Calculated properties

With r²SCAN+rVV10, we obtain for P1̄ HfZrO₄ (101) [baddeleyite (-101)]/I4/mcm BaTe₂ (112) a W_sep of 1.10 J m-2, a shortest interatomic distance across the interface of 2.52 Å and an interface dipole (ID) of -0.03 eV. With r²SCAN+rVV10, we obtain for P4/nmm Ta₂Se (001)/Cmc2₁ SrBi₂Ta₂O₉ (100) (remark: this method failed a lab check: work of separation) a W_sep of 0.35 J m-2.